First-principles data

We ran optB86b-vdW on r2SCAN geometries on dissolved Sn in TaSi2 (#180) (chemical potentials bounded by the elemental phases or spontaneous vacancy formation, competing compounds not considered) (remark: not checked against measurements) and found that its equilibrium Ea for interstitial diffusion from the ground-state site, Ta-rich is 6.67 eV and its equilibrium Ea for interstitial diffusion from the ground-state site, Si-rich is 5.99 eV.

We ran RPBE on r2SCAN geometries on dissolved Fe in NbN (#187) (chemical potentials bounded by the elemental phases or spontaneous vacancy formation, competing compounds not considered) (remark: not checked against measurements) and found that its equilibrium Ea for interstitial diffusion from the ground-state site, Nb-rich is 6.53 eV and its equilibrium Ea for interstitial diffusion from the ground-state site, N-rich is 8.44 eV.

We ran r2SCAN meta-GGA on dissolved In in VN (#187) (chemical potentials bounded by the elemental phases or spontaneous vacancy formation, competing compounds not considered) (remark: not checked against measurements; a structure wasn't relaxed in its final electronic state) and found that its equilibrium Ea for interstitial diffusion from the ground-state site, V-rich is 10.83 eV and its equilibrium Ea for interstitial diffusion from the ground-state site, N-rich is 13.54 eV.

When dissolved Li in TaN (#189) (chemical potentials bounded by the elemental phases or spontaneous vacancy formation, competing compounds not considered) is calculated with r2SCAN meta-GGA (remark: not checked against measurements; may not be converged with the cell's size; this route is in doubt), the equilibrium Ea for interstitial diffusion from the ground-state site, Ta-rich is 5.29 eV and the equilibrium Ea for interstitial diffusion from the ground-state site, N-rich is 7.99 eV.

When dissolved Li in TiSi2 (Cmcm) (rich limits set by the pure elements or spontaneous vacancies, ignoring other compounds) is calculated with optB86b-vdW on r2SCAN geometries (remark: not checked against measurements), the equilibrium Ea for interstitial diffusion from the ground-state site, Ti-rich is 4.79 eV and the equilibrium Ea for interstitial diffusion from the ground-state site, Si-rich is 3.94 eV.

We ran optB86b-vdW on r2SCAN geometries on dissolved Ge in WSi2 (#139) (chemical potentials bounded by the elemental phases or spontaneous vacancy formation, competing compounds not considered) (remark: not checked against measurements; may not be converged with the cell's size; this route is in doubt) and found that its equilibrium Ea for interstitial diffusion from the ground-state site, W-rich is 8.45 eV and its equilibrium Ea for interstitial diffusion from the ground-state site, Si-rich is 7.99 eV.

We ran optB86b-vdW on r2SCAN geometries on dissolved Ge in ZrN (Fm-3m) (rich limits set by the pure elements or spontaneous vacancies, ignoring other compounds) (remark: not checked against measurements) and found that its equilibrium Ea for interstitial diffusion from the ground-state site, Zr-rich is 8.60 eV and its equilibrium Ea for interstitial diffusion from the ground-state site, N-rich is 9.08 eV.

When dissolved Cr in Mo3Si (Pm-3n) (rich limits set by the pure elements or spontaneous vacancies, ignoring other compounds) is calculated with RPBE on r2SCAN geometries (remark: not checked against measurements), the equilibrium Ea for interstitial diffusion from the ground-state site, Mo-rich is 6.13 eV and the equilibrium Ea for interstitial diffusion from the ground-state site, Si-rich is 6.54 eV.

We ran optB86b-vdW on r2SCAN geometries on dissolved Al in TiSi (#62) (chemical potentials bounded by the elemental phases or spontaneous vacancy formation, competing compounds not considered) (remark: not checked against measurements) and found that its equilibrium Ea for interstitial diffusion from the ground-state site, Ti-rich is 6.88 eV and its equilibrium Ea for interstitial diffusion from the ground-state site, Si-rich is 5.33 eV.

When dissolved Rh in NbSi2 (P6222) (rich limits set by the pure elements or spontaneous vacancies, ignoring other compounds) is calculated with RPBE on r2SCAN geometries (remark: not checked against measurements), the equilibrium Ea for interstitial diffusion from the ground-state site, Nb-rich is 3.29 eV and the equilibrium Ea for interstitial diffusion from the ground-state site, Si-rich is 4.18 eV.

We ran optB86b-vdW on r2SCAN geometries on dissolved Pd in MoP (#187) (chemical potentials bounded by the elemental phases or spontaneous vacancy formation, competing compounds not considered) (remark: not checked against measurements) and found that its equilibrium Ea for interstitial diffusion from the ground-state site, Mo-rich is 5.15 eV and its equilibrium Ea for interstitial diffusion from the ground-state site, P-rich is 6.52 eV.

When dissolved Pt in Ni3Si (#221) (chemical potentials bounded by the elemental phases or spontaneous vacancy formation, competing compounds not considered) is calculated with r2SCAN meta-GGA (remark: not checked against measurements), the equilibrium Ea for interstitial diffusion from the ground-state site, Ni-rich is 5.04 eV and the equilibrium Ea for interstitial diffusion from the ground-state site, Si-rich is 5.62 eV.

When dissolved Sn in Ta4N5 (#87) (chemical potentials bounded by the elemental phases or spontaneous vacancy formation, competing compounds not considered) is calculated with r2SCAN meta-GGA (remark: not checked against measurements), the equilibrium Ea for interstitial diffusion from the ground-state site, Ta-rich is 5.35 eV and the equilibrium Ea for interstitial diffusion from the ground-state site, N-rich is 7.07 eV.

We ran optB86b-vdW on r2SCAN geometries on dissolved Nb in RuSi (#221) (chemical potentials bounded by the elemental phases or spontaneous vacancy formation, competing compounds not considered) (remark: not checked against measurements; this route is in doubt) and found that its equilibrium Ea for interstitial diffusion from the ground-state site, Ru-rich is 8.32 eV and its equilibrium Ea for interstitial diffusion from the ground-state site, Si-rich is 8.66 eV.

When dissolved Au in IrSi (#62) (chemical potentials bounded by the elemental phases or spontaneous vacancy formation, competing compounds not considered) is calculated with PBEsol on r2SCAN geometries (remark: not checked against measurements), the equilibrium Ea for interstitial diffusion from the ground-state site, Ir-rich is 3.15 eV and the equilibrium Ea for interstitial diffusion from the ground-state site, Si-rich is 4.60 eV.

We ran r2SCAN meta-GGA on dissolved Ta in Mo2C (Pbcn) (rich limits set by the pure elements or spontaneous vacancies, ignoring other compounds) (remark: not checked against measurements) and found that its equilibrium Ea for interstitial diffusion from the ground-state site, Mo-rich is 7.75 eV and its equilibrium Ea for interstitial diffusion from the ground-state site, C-rich is 8.00 eV.

When dissolved Fe in ZrSi2 (#63) (chemical potentials bounded by the elemental phases or spontaneous vacancy formation, competing compounds not considered) is calculated with r2SCAN meta-GGA (remark: not checked against measurements), the equilibrium Ea for interstitial diffusion from the ground-state site, Zr-rich is 3.85 eV and the equilibrium Ea for interstitial diffusion from the ground-state site, Si-rich is 3.85 eV.

We ran RPBE on r2SCAN geometries on dissolved Nb in WN (#221) (chemical potentials bounded by the elemental phases or spontaneous vacancy formation, competing compounds not considered) (remark: not checked against measurements; this route is in doubt) and found that its equilibrium Ea for interstitial diffusion from the ground-state site, W-rich is 6.83 eV and its equilibrium Ea for interstitial diffusion from the ground-state site, N-rich is 7.30 eV.

We ran optB86b-vdW on r2SCAN geometries on dissolved Sn in NbC (#225) (chemical potentials bounded by the elemental phases or spontaneous vacancy formation, competing compounds not considered) (remark: not checked against measurements; this route is in doubt) and found that its equilibrium Ea for interstitial diffusion from the ground-state site, Nb-rich is 10.86 eV and its equilibrium Ea for interstitial diffusion from the ground-state site, C-rich is 10.98 eV.

When dissolved W in ZrC (#225) (chemical potentials bounded by the elemental phases or spontaneous vacancy formation, competing compounds not considered) is calculated with PBEsol on r2SCAN geometries (remark: not checked against measurements), the equilibrium Ea for interstitial diffusion from the ground-state site, Zr-rich is 9.33 eV and the equilibrium Ea for interstitial diffusion from the ground-state site, C-rich is 10.30 eV.

When dissolved Cd in Ta2N (P-31m) (rich limits set by the pure elements or spontaneous vacancies, ignoring other compounds) is calculated with PBEsol on r2SCAN geometries (remark: not checked against measurements), the equilibrium Ea for interstitial diffusion from the ground-state site, Ta-rich is 6.70 eV and the equilibrium Ea for interstitial diffusion from the ground-state site, N-rich is 8.29 eV.

We ran optB86b-vdW on r2SCAN geometries on dissolved Sb in Ni2Si (#62) (chemical potentials bounded by the elemental phases or spontaneous vacancy formation, competing compounds not considered) (remark: not checked against measurements; this route is in doubt) and found that its equilibrium Ea for interstitial diffusion from the ground-state site, Ni-rich is 6.72 eV and its equilibrium Ea for interstitial diffusion from the ground-state site, Si-rich is 5.11 eV.

We ran optB86b-vdW on r2SCAN geometries on dissolved Na in V2N (P-31m) (rich limits set by the pure elements or spontaneous vacancies, ignoring other compounds) (remark: not checked against measurements) and found that its equilibrium Ea for interstitial diffusion from the ground-state site, V-rich is 4.43 eV and its equilibrium Ea for interstitial diffusion from the ground-state site, N-rich is 6.08 eV.

When dissolved Au in ZrB2 (#191) (chemical potentials bounded by the elemental phases or spontaneous vacancy formation, competing compounds not considered) is calculated with r2SCAN meta-GGA (remark: not checked against measurements; may not be converged with the cell's size; this route is in doubt), the equilibrium Ea for interstitial diffusion from the ground-state site, Zr-rich is 10.58 eV and the equilibrium Ea for interstitial diffusion from the ground-state site, B-rich is 10.21 eV.